r2SCAN+U+rVV10 predicts that Cl9MnNi2Rb3 (P4/mmm, tetragonal) has a largest atomic moment of 4.39 μB, a magnetisation of 0.00 T and a lead of parallel spins over the best other order of -106 meV per magnetic atom. DFT (r2SCAN) gives KOsO3 (Fd-3m) a volume of 13.9 Å³/atom. G0W0 with spin-orbit coupling predicts that BaCl6Pb2 (P3, trigonal) has a calculated band gap of 5.01 eV. r2SCAN+rVV10 predicts that FIOPb2 (Cmme, orthorhombic) has a net moment of 0.00 μB/atom. DFT (r2SCAN) predicts that LaSiZn (I41md, tetragonal) has an energy of formation of -0.71 eV/atom. r2SCAN+rVV10 gives Ba3(AsO4)As (R3m) a density of 5.33 g/cm³, an energy above competing phases of 224 meV/atom and a cohesive energy of 4.80 eV/atom. DFT (r2SCAN) gives BiGdO6Ra2 (P63mc, hexagonal) a mass that the first step gives off as O2 of 1.7 %. DFT-PBE predicts that B6IrTa3 (Pmmn, orthorhombic) has a volume of 9.9 Å³/atom. RPBE gives Al3Ni2Sc (P6/mmm, hexagonal) (compare: mixture) a band gap in RPBE of 0.00 eV. r2SCAN+U gives Fe4Li5O9 (I-4m2, tetragonal) a density of 3.34 g/cm³. DFT (r2SCAN) predicts that GaLuO3 (P63/mmc, hexagonal) has a net moment of 0.00 μB/atom. hybrid DFT (HSE06) predicts that B2F2O3Sr (P321, trigonal) has a volume of 9.8 Å³/atom. DFT (r2SCAN) gives AlLi3O5Si (Cm, monoclinic) a calculated band gap of 6.49 eV. DFT (r2SCAN) predicts that O4Rb3Rh (I4/mmm, tetragonal) has a volume of 19.6 Å³/atom. DFT (r2SCAN) gives AuBi2U (P4/nmm, tetragonal) an energy of formation of -0.31 eV/atom. r2SCAN+rVV10 predicts that Tl2HgCd2Te4 (C2/c) has a shear modulus of 13 GPa and a Young's modulus of 33.6 GPa. r2SCAN+U gives Li2NiCoO4 (C2/m) a volume of 8.1 Å³/atom. DFT (r2SCAN) gives Ba2CrF6 (I4/mmm, tetragonal) a density of 5.25 g/cm³, a cohesive energy of 5.10 eV/atom and a states at Fermi level of 0.078 per eV per atom. DFT (r2SCAN) gives Al2As2PbS (R3m, rhombohedral) a volume of 24.3 Å³/atom. When NiP2 (C2/c) is measured, the density is 4.62 g/cm³. DFT-PBE predicts that nickel diphosphide (Pnma, orthorhombic) has a density of 4.42 g/cm³, an energy above competing phases of 60 meV/atom, a cohesive energy of 4.25 eV/atom and a states at Fermi level of 0.14 per eV per atom. r2SCAN+rVV10 gives AuIrTeBr2 (P21/m) an energy of formation of -0.26 eV/atom. r2SCAN+rVV10 gives Zn2(OH)4·5H2O (P1, triclinic) a volume of 7.9 Å³/atom. r2SCAN+U predicts that LiFe(AsO4)F (P-1) has a density of 3.96 g/cm³ and an energy above competing phases of -17 meV/atom. vdW-DF3-opt2 predicts that CdCl3Na (R-3m, rhombohedral) has an energy of formation of -1.48 eV/atom.